## Lu-substituted Pbca Hf0.5Zr0.5O2 (antipolar orthorhombic), Lu/(all cations) = 12.5%, compensating O vacancy site fraction = 3.12%, 0 GPa, Hf14Zr14Lu4O62 quasirandom supercell, single configuration
PBEsol results
remark: not checked against measurements
shortest axis of the pseudocubic unit cell: 5.055 Å
intermediate pseudocubic lattice parameter: 5.100 Å
longest cell edge in the pseudocubic setting: 5.227 Å

## polar orthorhombic (Pca21) HfO2 with Ce on 6.25% of the cation sites, epitaxially strained to the (111) plane of the polar phase at +2% biaxial strain, in its own lowest-energy orientation, single Hf30Ce2O64 SQS
r2SCAN+rVV10 results
remark: not checked against measurements
shortest axis of the pseudocubic unit cell: 5.092 Å
intermediate pseudocubic lattice parameter: 5.108 Å
longest cell edge in the pseudocubic setting: 5.298 Å

## Mg-substituted Pbca ZrO2 (antipolar orthorhombic), Mg/(all cations) = 6.25%, compensating O vacancy site fraction = 3.12%, 0 GPa, Zr30Mg2O62 quasirandom supercell, single configuration
PBEsol results
remark: not checked against measurements
shortest axis of the pseudocubic unit cell: 5.027 Å
intermediate pseudocubic lattice parameter: 5.097 Å
longest cell edge in the pseudocubic setting: 5.206 Å

## Sc-doped, O-deficient tetragonal Hf0.5Zr0.5O2 (P42/nmc) with Sc on 6.25% of cation sites and compensating vacancies on 1.56% of O sites, epitaxially strained to the (111) plane of the polar phase at -3% biaxial strain, in its own lowest-energy orientation, single Hf15Zr15Sc2O63 SQS
r2SCAN+rVV10 results
remark: not checked against measurements; the tetragonal cell is distorted, and is tetragonal only on average
shortest axis of the pseudocubic unit cell: 5.110 Å
intermediate pseudocubic lattice parameter: 5.117 Å
longest cell edge in the pseudocubic setting: 5.246 Å

## Y-doped m-HfO2 (space group P21/c), 6.25 cat.% Y, with 1.56% compensating and 1.56% uncompensated vacancies on the O sites, 0 GPa, Hf30Y2O62 quasirandom supercell, single configuration
r2SCAN results
remark: not checked against measurements
shortest axis of the pseudocubic unit cell: 5.131 Å
intermediate pseudocubic lattice parameter: 5.195 Å
longest cell edge in the pseudocubic setting: 5.304 Å

## monoclinic (P21/c) HfO2 with In on 18.8% of the cation sites and compensating vacancies on 4.69% of the O sites, stress-free, one quasi-random Hf26In6O61 cell
PBEsol results
remark: not checked against measurements
shortest axis of the pseudocubic unit cell: 5.148 Å
intermediate pseudocubic lattice parameter: 5.165 Å
longest cell edge in the pseudocubic setting: 5.299 Å

## Mg-doped, O-deficient tetragonal Hf0.5Zr0.5O2 (P42/nmc) with Mg on 3.12% of cation sites and compensating vacancies on 1.56% of O sites, epitaxially strained to the (001) plane of the polar phase at -1% biaxial strain, in its own lowest-energy orientation, single Zr16Hf15MgO63 SQS
PBEsol results
remark: not checked against measurements
shortest axis of the pseudocubic unit cell: 4.983 Å
intermediate pseudocubic lattice parameter: 5.074 Å
longest cell edge in the pseudocubic setting: 5.181 Å

## antipolar orthorhombic (Pbca) ZrO2 with Al on 6.25% of the cation sites, Ga on 6.25% of the cation sites and compensating vacancies on 3.12% of the O sites, stress-free, one quasi-random Zr28Al2Ga2O62 cell
r2SCAN+rVV10 results
remark: not checked against measurements
shortest axis of the pseudocubic unit cell: 5.032 Å
intermediate pseudocubic lattice parameter: 5.060 Å
longest cell edge in the pseudocubic setting: 5.189 Å

## non-polar Pbcn-phase Hf0.5Zr0.5O2:Sn (6.25% cation-site substitution) with uncompensated vacancies on 3.12% of the O sites, 0 GPa, Hf15Zr15Sn2O62 quasirandom supercell, single configuration
r2SCAN+rVV10 results
remark: not checked against measurements
shortest axis of the pseudocubic unit cell: 4.977 Å
intermediate pseudocubic lattice parameter: 5.173 Å
longest cell edge in the pseudocubic setting: 5.614 Å

## antipolar Pbca polymorph of Hf0.5Zr0.5O2 containing 12.5% lanthanum in its cation sublattice and 6.25% fluorine in its anion sublattice, 0 GPa, Hf14Zr14La4O60F4 quasirandom supercell, single configuration
PBEsol results
remark: not checked against measurements
shortest axis of the pseudocubic unit cell: 5.105 Å
intermediate pseudocubic lattice parameter: 5.161 Å
longest cell edge in the pseudocubic setting: 5.290 Å

## antipolar Pbca-Hf0.5Zr0.5O2 with 18.8% of the host cations replaced by titanium, 0 GPa, Hf13Zr13Ti6O64 quasirandom supercell, single configuration
r2SCAN+rVV10 results
remark: not checked against measurements
shortest axis of the pseudocubic unit cell: 4.951 Å
intermediate pseudocubic lattice parameter: 5.019 Å
longest cell edge in the pseudocubic setting: 5.188 Å

## La-doped m-Hf0.5Zr0.5O2 (P21/c), 6.25 cat% La, with 1.56% compensating O vacancies, epitaxially strained to the (111) plane of the polar phase at -3% biaxial strain, in its own lowest-energy orientation, single Hf15Zr15La2O63 SQS
LDA results
remark: not checked against measurements
shortest axis of the pseudocubic unit cell: 5.068 Å
intermediate pseudocubic lattice parameter: 5.101 Å
longest cell edge in the pseudocubic setting: 5.180 Å

## Si-doped antipolar o-HfO2 (Pbca) with Si on 3.12% of cation sites and 3.12% of O sites vacant without charge compensation, 0 GPa, Hf31SiO62 quasirandom supercell, single configuration
r2SCAN results
remark: not checked against measurements
shortest axis of the pseudocubic unit cell: 4.991 Å
intermediate pseudocubic lattice parameter: 5.069 Å
longest cell edge in the pseudocubic setting: 5.233 Å

## Ga-doped, O-deficient tetragonal ZrO2 (P42/nmc) with Ga on 6.25% of cation sites and compensating vacancies on 1.56% of O sites, epitaxially strained to the (111) plane of the polar phase at -1% biaxial strain, in its own lowest-energy orientation, single Zr30Ga2O63 SQS
PBEsol results
remark: not checked against measurements
shortest axis of the pseudocubic unit cell: 5.050 Å
intermediate pseudocubic lattice parameter: 5.058 Å
longest cell edge in the pseudocubic setting: 5.182 Å

## tetragonal (P42/nmc) HfO2 with Ni on 6.25% of the cation sites and compensating vacancies on 3.12% of the O sites, stress-free, one quasi-random Hf30Ni2O62 cell
LDA results
remark: not checked against measurements; the tetragonal cell is distorted, and is tetragonal only on average
shortest axis of the pseudocubic unit cell: 5.002 Å
intermediate pseudocubic lattice parameter: 5.014 Å
longest cell edge in the pseudocubic setting: 5.070 Å

## Mg-doped polar orthorhombic ZrO2 (Pca2₁) with Mg on 3.12% of cation sites and charge-compensating vacancies on 1.56% of O sites, epitaxially strained to the (111) plane of the polar phase at -3% biaxial strain, in its own lowest-energy orientation, single Zr31MgO63 SQS
r2SCAN+rVV10 results
remark: not checked against measurements
shortest axis of the pseudocubic unit cell: 5.027 Å
intermediate pseudocubic lattice parameter: 5.038 Å
longest cell edge in the pseudocubic setting: 5.195 Å

## monoclinic (P21/c) phase of ZrO2 doped with Ce at 6.25% of cation sites in a planar arrangement filling adjacent cation layers in sequence, perpendicular to the polar phase's c axis, Zr30Ce2O64 periodic cell, no epitaxial constraint, relaxed lattice
r2SCAN results
shortest axis of the pseudocubic unit cell: 5.182 Å
intermediate pseudocubic lattice parameter: 5.243 Å
longest cell edge in the pseudocubic setting: 5.362 Å

## tantalum and nitrogen co-doped monoclinic ZrO2 (P21/c) with cation-site and anion-site dopant fractions of 3.12% and 1.56% respectively, 0 GPa, Zr31TaO63N quasirandom supercell, single configuration
HSE06 results
remark: not checked against measurements
shortest axis of the pseudocubic unit cell: 5.145 Å
intermediate pseudocubic lattice parameter: 5.190 Å
longest cell edge in the pseudocubic setting: 5.322 Å

## antipolar Pbca polymorph of ZrO2 containing 6.25% gallium in its cation sublattice and 3.12% fluorine in its anion sublattice, 0 GPa, Zr30Ga2O62F2 quasirandom supercell, single configuration
r2SCAN+rVV10 results
remark: not checked against measurements
shortest axis of the pseudocubic unit cell: 5.017 Å
intermediate pseudocubic lattice parameter: 5.081 Å
longest cell edge in the pseudocubic setting: 5.246 Å

## Er-doped m-ZrO2 (P21/c), 12.5 cat% Er, with 3.12% compensating O vacancies, 0 GPa, Zr28Er4O62 quasirandom supercell, single configuration
r2SCAN results
remark: not checked against measurements
shortest axis of the pseudocubic unit cell: 5.194 Å
intermediate pseudocubic lattice parameter: 5.238 Å
longest cell edge in the pseudocubic setting: 5.352 Å

## La-doped, O-deficient tetragonal ZrO2 (P42/nmc) with La on 12.5% of cation sites and compensating vacancies on 3.12% of O sites, epitaxially strained to the (001) plane of the polar phase at -2% biaxial strain, in its own lowest-energy orientation, single Zr28La4O62 SQS
r2SCAN+rVV10 results
remark: not checked against measurements; the tetragonal cell is distorted, and is tetragonal only on average
shortest axis of the pseudocubic unit cell: 5.037 Å
intermediate pseudocubic lattice parameter: 5.169 Å
longest cell edge in the pseudocubic setting: 5.262 Å

## Cd-doped, O-deficient tetragonal Hf0.5Zr0.5O2 (P42/nmc) with Cd on 6.25% of cation sites and compensating vacancies on 3.12% of O sites, 0 GPa, Hf15Zr15Cd2O62 quasirandom supercell, single configuration
HSE06 results
remark: not checked against measurements; the tetragonal cell is distorted, and is tetragonal only on average
shortest axis of the pseudocubic unit cell: 5.102 Å
intermediate pseudocubic lattice parameter: 5.105 Å
longest cell edge in the pseudocubic setting: 5.160 Å

## Ca-doped, O-deficient tetragonal HfO2 (P42/nmc) with Ca on 3.12% of cation sites and compensating vacancies on 1.56% of O sites, epitaxially strained to the (111) plane of the polar phase at -1% biaxial strain, in its own lowest-energy orientation, single Hf31CaO63 SQS
r2SCAN+rVV10 results
remark: not checked against measurements; the tetragonal cell is distorted, and is tetragonal only on average
shortest axis of the pseudocubic unit cell: 5.063 Å
intermediate pseudocubic lattice parameter: 5.064 Å
longest cell edge in the pseudocubic setting: 5.160 Å

## Ca-doped m-HfO2 (P21/c), 3.12 cat% Ca, with 1.56% compensating O vacancies, 0 GPa, Hf31CaO63 quasirandom supercell, single configuration
LDA results
remark: not checked against measurements
shortest axis of the pseudocubic unit cell: 5.060 Å
intermediate pseudocubic lattice parameter: 5.145 Å
longest cell edge in the pseudocubic setting: 5.227 Å

## Gd-doped, O-deficient tetragonal ZrO2 (P42/nmc) with Gd on 6.25% of cation sites and compensating vacancies on 1.56% of O sites, 0 GPa, Zr30Gd2O63 quasirandom supercell, single configuration
r2SCAN results
remark: not checked against measurements
shortest axis of the pseudocubic unit cell: 5.113 Å
intermediate pseudocubic lattice parameter: 5.121 Å
longest cell edge in the pseudocubic setting: 5.213 Å

## antipolar orthorhombic (Pbca) ZrO2 with Fe on 18.8% of the cation sites and compensating vacancies on 4.69% of the O sites, stress-free, one quasi-random Zr26Fe6O61 cell
r2SCAN+rVV10 results
remark: not checked against measurements
shortest axis of the pseudocubic unit cell: 5.016 Å
intermediate pseudocubic lattice parameter: 5.066 Å
longest cell edge in the pseudocubic setting: 5.211 Å

## Sr-doped m-Hf0.5Zr0.5O2 (P21/c), 3.12 cat% Sr, with 1.56% compensating O vacancies, 0 GPa, Zr16Hf15SrO63 quasirandom supercell, single configuration
r2SCAN results
remark: not checked against measurements
shortest axis of the pseudocubic unit cell: 5.145 Å
intermediate pseudocubic lattice parameter: 5.218 Å
longest cell edge in the pseudocubic setting: 5.324 Å

## Ca-substituted Pbca Hf0.5Zr0.5O2 (antipolar orthorhombic), Ca/(all cations) = 3.12%, compensating O vacancy site fraction = 1.56%, epitaxially strained to the (111) plane of the polar phase at -1% biaxial strain, in its own lowest-energy orientation, single Zr16Hf15CaO63 SQS
PBEsol results
remark: not checked against measurements
shortest axis of the pseudocubic unit cell: 5.003 Å
intermediate pseudocubic lattice parameter: 5.064 Å
longest cell edge in the pseudocubic setting: 5.224 Å

## antipolar Pbca-Hf0.5Zr0.5O2 with 6.25% of the host cations replaced by cerium, 0 GPa, Hf15Zr15Ce2O64 quasirandom supercell, single configuration
PBEsol results
shortest axis of the pseudocubic unit cell: 5.036 Å
intermediate pseudocubic lattice parameter: 5.085 Å
longest cell edge in the pseudocubic setting: 5.250 Å

## La,Ce-codoped m-HfO2 (P21/c), 6.25% La and 3.12% Ce per cation site, compensating V_O on 1.56% of O sites, 0 GPa, Hf29La2CeO63 quasirandom supercell, single configuration
HSE06 results
remark: not checked against measurements
shortest axis of the pseudocubic unit cell: 5.169 Å
intermediate pseudocubic lattice parameter: 5.219 Å
longest cell edge in the pseudocubic setting: 5.327 Å

## HfO2 in the orthorhombic Pbcn structure with 3.12% Pb on the cation sublattice and 1.56% charge-compensating vacancies on the O sublattice, 0 GPa, Hf31PbO63 quasirandom supercell, single configuration
r2SCAN+rVV10 results
remark: not checked against measurements
shortest axis of the pseudocubic unit cell: 4.910 Å
intermediate pseudocubic lattice parameter: 5.209 Å
longest cell edge in the pseudocubic setting: 5.708 Å

## non-polar orthorhombic (Pbcn) HfO2 with Ta on 6.25% of the cation sites and N on 3.12% of the anion sites, stress-free, one quasi-random Hf30Ta2O62N2 cell
r2SCAN+rVV10 results
remark: not checked against measurements
shortest axis of the pseudocubic unit cell: 4.893 Å
intermediate pseudocubic lattice parameter: 5.194 Å
longest cell edge in the pseudocubic setting: 5.714 Å